CFC(O)O_ads on iridium (100)
functional: rev-vdW-DF2
nearest-neighbour O_ads–Ir_surf distance: 2.11 Å
nearest-neighbour C_ads–Ir_surf distance: 2.08 Å
max. O-C bond length (adsorbate): 1.41 Å
C–C bond distance in the adsorbate: 1.51 Å
C–F bond length in the adsorbate: 1.37 Å

TiN(111)/orthorhombic Hf0.5Zr0.5O2/TiN(111) stack, Ti atom (bonded to 5 N at 2.04 to 2.13 Å and 1 O at 2.24 Å; bonded to the added O; 2.3 Å into the electrode from the electrode's outer plane that the polarization points away from) at O on N's site (3.5 Å into the electrode from the electrode's outer plane that the polarization points towards) in a stack
functional: r2SCAN ΔSCF
remark: atoms' shifts narrowly missed their lab check; one small model of the interface; the stack's own moments are left out
Fermi-level-referenced Ti 2p3/2 binding energy (calibrated with one measured line): 455.05 eV
Ti 2p binding energy shift with respect to the average peak position within the electrode without the defect: -0.07 eV

ordered Hf0.5Zr0.5O2 (Pc, no. 7), substitutional rhodium impurity at the hafnium site (RhHf), total magnetization (μB): 2 for q = +1, 1 for q = 0
functional: DD-r2SCAN
remark: the host also self-traps holes; such values missed their lab check
vertical PL energy, valence band hole captured by the defect at q = 0: 0.48 eV
vertical photoionization energy for hole emission from charge state +1: 2.45 eV

the reaction CH3CH2OH* → CH3CHOH* + H* on Rh(111) precovered with 3.0 PF3 per nm², 1.01 nm² cell
functional: optB88-vdW//rev-vdW-DF2
remark: the same calculation in rev-vdW-DF2 missed its lab check on clean surfaces' barriers; any barrier to entering the layer is left out
energy of the activated complex relative to the reactant in the gas phase: -0.25 eV

4H-SiC (P6_3mc, no. 186), gallium–fluorine complex (GaSi–FC), minimum-energy configuration at every charge state
functional: r²SCAN
remark: not checked against measurements
minimum principal component of the elastic dipole tensor for q = 0 (positive = expansive): -0.9 eV
intermediate principal elastic dipole component, charge 0 (sign convention: positive = expansive): 10.1 eV
P1 in the 0 charge state (elastic dipole principal values ordered P1 ≥ P2 ≥ P3, positive for dilatation of the crystal): 26.5 eV

diamond cubic Si (Fd-3m), C on Si's site next to Zn on Si's site, in its lowest form at each charge
functional: HSE06
lowest principal value of the elastic dipole tensor for q = -1, EF = E_VBM (positive = expansive): -18.9 eV
intermediate principal value of the elastic dipole tensor (positive = expansive) for charge state -1, Fermi level at the VBM: -12.2 eV
most positive principal value of the elastic dipole tensor for charge state -1, Fermi level pinned at the VBM (positive for an expansive defect): -8.6 eV

Ta on Hf's site near the interface of monoclinic HfO2(001) on amorphous SiO2, 1.0 Å into the monoclinic HfO2 from interface 2, at a site bonded to 7 O, Fermi level at the VBM of monoclinic HfO2, against bcc Ta and hcp Hf
functional: HSE06
remark: one site in one model; a hybrid's energy for a metal is a doubtful reference; not checked against measurements
formation energy of the +1 charge state: -1.45 eV
formation energy of the 0 charge state: 3.41 eV
formation energy of the -1 charge state: 9.09 eV

siloxane-reconstructed bare α-quartz SiO2(0001) after addition of HCl at 0.7 nm⁻², recoil ejection of SiCl from the surface, center-of-mass impulse on SiCl along the outward normal, with its Si atom 1.94 Å below the highest atom and 3 Si-O bonds to the substrate, cell area 1.44 nm², T = 0 K
functional: r2SCAN molecular dynamics
remark: not checked against measurements; a weaker kick already tears the group apart; the threshold for a recoil of one of its atoms alone could be quite different
threshold recoil energy: 35.6 eV
recoil-threshold to frozen-atom-removal energy ratio: 2.28